Simulation summary

compound & space group & functional & volume [Å³ per atom] \\
\hline
AgCu$_{8}$ & C2/m & GFN1-xTB (tight binding) & 14.5 \\